Calculations on InVP2Cl2 (Cm, no. 8) with PBE+D3(BJ) yield a density of electronic states g(E) within roughly 0.2 eV on either side of the Fermi level of 0.516 states/eV per atom. Calculations on Ta2Zr3Al (R32, no. 155) with PBEsol yield a density of electronic states g(E) within roughly 0.2 eV on either side of the Fermi level of 1.075 states/eV per atom. With PBEsol, we obtain for MnCdSn2O6 (R3, no. 146) (lattice fixed to that of CaCdSn2O6) (remark: doubtful) a density of electronic states g(E) within roughly 0.2 eV on either side of the Fermi level of 0.045 states/eV per atom and a spin polarization near the Fermi level of 80.91 %. Calculations on Ca2TiNbO6 (P4/mmm, no. 123) with revTPSS (remark: doubtful) yield a density of electronic states g(E) within roughly 0.2 eV on either side of the Fermi level of 0.193 states/eV per atom. Calculations on CuBiF4 (Cmmm, no. 65) (pressurized to 12 GPa) with PBE+D4 (remark: doubtful) yield a density of electronic states g(E) within roughly 0.2 eV on either side of the Fermi level of 0.330 states/eV per atom. Calculations on WReS2Se2 (P-6m2) (+0.8% biaxial strain in the (11-20) plane) with rev-vdW-DF2 yield a density of electronic states g(E) within roughly 0.2 eV on either side of the Fermi level of 0.374 states/eV per atom. Calculations on PtNiGe2 (P2_1/m, no. 11) (-1% biaxial strain parallel to (001)) with SCAN yield a density of electronic states g(E) within roughly 0.2 eV on either side of the Fermi level of 0.355 states/eV per atom. Calculations on Ta5Nb (P2/m, no. 10) (+1.5% biaxial strain parallel to (001)) with PBE yield a density of electronic states g(E) within roughly 0.2 eV on either side of the Fermi level of 1.350 states/eV per atom. With PBEsol, we obtain for Ba2BiTaO6 (P4/mmm, no. 123) a density of electronic states g(E) within roughly 0.2 eV on either side of the Fermi level of 0.095 states/eV per atom. Calculations on Mg2PdZn (P4/mmm) (+0.5% uniaxial strain along [001]) with revTPSS yield a density of electronic states g(E) within roughly 0.2 eV on either side of the Fermi level of 0.304 states/eV per atom. With PBE, we obtain for YZrPt4 (F-43m, no. 216) a density of electronic states g(E) within roughly 0.2 eV on either side of the Fermi level of 0.607 states/eV per atom. Calculations on CoCuPt (P63/mmc) (on the lattice of CoCuIn) with PBEsol yield a density of electronic states g(E) within roughly 0.2 eV on either side of the Fermi level of 1.342 states/eV per atom, a spin polarization near the Fermi level of -71.93 % and a largest local magnetic moment (spin contribution) of 1.970 Bohr magnetons. With r2SCAN, we obtain for SrGeP2 (P3m1, no. 156) (remark: doubtful) a density of electronic states g(E) within roughly 0.2 eV on either side of the Fermi level of 0.287 states/eV per atom. With PBEsol, we obtain for NiCo2SiGe (P3m1) a density of electronic states g(E) within roughly 0.2 eV on either side of the Fermi level of 0.779 states/eV per atom. Calculations on B2 AlPd (Pm-3m) (-1.6% uniaxial strain along [110]) with PBE yield a density of electronic states g(E) within roughly 0.2 eV on either side of the Fermi level of 0.325 states/eV per atom, an E_strained − E_unstrained of 1.291 meV per atom and an applied uniaxial stress (σ > 0 for tension) of -2.006 GPa. Calculations on Hf4ZrCN4 (Imm2, no. 44) (-2.4% biaxial strain parallel to (001)) with r2SCAN yield a density of electronic states g(E) within roughly 0.2 eV on either side of the Fermi level of 0.264 states/eV per atom and a direction-averaged in-plane stress σip (positive for tension) of -14.80 GPa.